Simulation summary

trigonal MgAu2AgAl2 (P-3m1) / GGA-PBEsol / density of states within about 0.2 eV of the Fermi energy 0.226 states/eV per atom / ħω_p (directional average) 7.241 eV / basal-plane Drude plasma energy ħω_p 7.375 eV / intraband plasma energy for polarisation parallel to the c axis 6.967 eV / (ρλ)_avg over directions 11.31 10⁻¹⁶ Ω m² / basal-plane ρλ 10.91 10⁻¹⁶ Ω m²
tetragonal Fe6Ga2C (P4/mmm) / PBEsol+SOC / density of states within about 0.2 eV of the Fermi energy 0.757 states/eV per atom / largest on-site spin moment 2.291 μB / largest single-atom μ_orb (magnitude) 0.065 μB
rhombohedral Ta4Cr (R-3m) / r²SCAN / density of states within about 0.2 eV of the Fermi energy 1.065 states/eV per atom
C49 TiSi2 (Cmcm) / WC / density of states within about 0.2 eV of the Fermi energy 0.267 states/eV per atom
Cr3Al (Fm-3m) / HSE (remark: doubtful) / density of states within about 0.2 eV of the Fermi energy 0.071 states/eV per atom / degree of spin polarisation around EF -15.13 % / largest on-site spin moment 3.329 μB
monoclinic Ir2Ag5 (C2/m) / GGA-PBEsol / density of states within about 0.2 eV of the Fermi energy 0.837 states/eV per atom
NiSi2 (Fm-3m), +1.5% biaxial strain in the (110) plane / optPBE-vdW / density of states within about 0.2 eV of the Fermi energy 0.315 states/eV per atom / Fermi-surface average of vF 6.869 10⁵ m/s / E_strain 3.331 meV atom⁻¹ / mean biaxial stress (tension positive) 2.822 GPa
tetragonal WRh2Cu (I4/mmm) / r2SCAN+rVV10 / density of states within about 0.2 eV of the Fermi energy 0.414 states/eV per atom / Fermi-surface average of vF 5.921 10⁵ m/s
orthorhombic Ag2HgSnSe2Te2 (Fmm2) / LDA / density of states within about 0.2 eV of the Fermi energy 0.114 states/eV per atom
TaCrSiC3 (P3m1) / HISS / density of states within about 0.2 eV of the Fermi energy 0.135 states/eV per atom / degree of spin polarisation around EF 32.45 % / largest on-site spin moment 2.563 μB
hexagonal Zr4AuGaN2 (P-6m2) / r2SCAN+SOC / density of states within about 0.2 eV of the Fermi energy 0.399 states/eV per atom
Nb3W5 (C2) / rSCAN / density of states within about 0.2 eV of the Fermi energy 0.462 states/eV per atom
CaCu (Cmcm) / r²SCAN / density of states within about 0.2 eV of the Fermi energy 0.518 states/eV per atom / Fermi-surface average of vF 5.664 10⁵ m/s / ħω_p (directional average) 4.969 eV / (ρλ)_avg over directions 13.88 10⁻¹⁶ Ω m²
hexagonal BaPdSn (P63/mmc), lattice parameters set to BaCuSn values / vdW-DF-C09 / density of states within about 0.2 eV of the Fermi energy 1.019 states/eV per atom
hexagonal Sc3In4Si2 (P-62m) / HSE12s / density of states within about 0.2 eV of the Fermi energy 0.437 states/eV per atom
cubic TiCo7 (Fm-3m) / BLYP (remark: doubtful) / density of states within about 0.2 eV of the Fermi energy 1.278 states/eV per atom / degree of spin polarisation around EF -57.01 % / largest on-site spin moment 1.707 μB
rhombohedral ordered ZnS0.25Se0.5Te0.25 (R3m) / mTASK / density of states within about 0.2 eV of the Fermi energy 0.126 states/eV per atom
monoclinic Cu3Au2Sn (C2/m), (010) biaxial strain, ε = -3% / GGA-PBEsol / density of states within about 0.2 eV of the Fermi energy 0.313 states/eV per atom / E_strain 3.993 meV atom⁻¹ / mean biaxial stress (tension positive) -1.317 GPa
AlB2-type hafnium diboride (P6/mmm), (10-10) biaxial strain, ε = +0.75% / r²SCAN / density of states within about 0.2 eV of the Fermi energy 0.091 states/eV per atom / E_strain 2.154 meV atom⁻¹ / mean biaxial stress (tension positive) 4.610 GPa
Sr4ZnMg (P4/mmm) / r²SCAN / density of states within about 0.2 eV of the Fermi energy 0.911 states/eV per atom
Ta2ZnAl (I4/mmm) / r²SCAN / density of states within about 0.2 eV of the Fermi energy 0.503 states/eV per atom / ħω_p (directional average) 5.625 eV / basal-plane Drude plasma energy ħω_p 6.098 eV / intraband plasma energy for polarisation parallel to the c axis 4.535 eV / (ρλ)_avg over directions 10.88 10⁻¹⁶ Ω m² / basal-plane ρλ 9.945 10⁻¹⁶ Ω m²
hexagonal WPd3 (P63/mmc), lattice parameters set to WRh3 values / HSE / density of states within about 0.2 eV of the Fermi energy 0.556 states/eV per atom
Mn3Mo (Immm) / PBEsol+SOC / density of states within about 0.2 eV of the Fermi energy 1.306 states/eV per atom / largest on-site spin moment 1.544 μB / largest single-atom μ_orb (magnitude) 0.010 μB
tetragonal La2Cr2O3S2 (I4/mmm) / r2SCAN+rVV10 (remark: not the ground state) / density of states within about 0.2 eV of the Fermi energy 0.258 states/eV per atom / degree of spin polarisation around EF 98.30 % / largest on-site spin moment 3.252 μB
tetragonal LaRuRhP2 (I-4m2) / LAK / density of states within about 0.2 eV of the Fermi energy 0.373 states/eV per atom
rhombohedral Ba2Au (R-3m) / LAK / density of states within about 0.2 eV of the Fermi energy 0.990 states/eV per atom / Fermi-surface average of vF 3.614 10⁵ m/s
tetragonal Nb3WMo4 (P4/mmm) / HISS / density of states within about 0.2 eV of the Fermi energy 0.436 states/eV per atom
orthorhombic Mg2RuIn (Imm2) / HSE / density of states within about 0.2 eV of the Fermi energy 0.171 states/eV per atom / Fermi-surface average of vF 7.506 10⁵ m/s
tetragonal TiIrRhPb (I-4m2) / r²SCAN / density of states within about 0.2 eV of the Fermi energy 0.383 states/eV per atom / Fermi-surface average of vF 2.550 10⁵ m/s
orthorhombic ruthenium diboride / mBEEF / density of states within about 0.2 eV of the Fermi energy 0.186 states/eV per atom
cubic YTaAl4 (F-43m) / optB88-vdW / density of states within about 0.2 eV of the Fermi energy 0.313 states/eV per atom
Ca2La4CoNi3 (Cm), +2% biaxial strain in the (001) plane / r²SCAN / density of states within about 0.2 eV of the Fermi energy 0.830 states/eV per atom / E_strain 4.816 meV atom⁻¹ / mean biaxial stress (tension positive) 1.358 GPa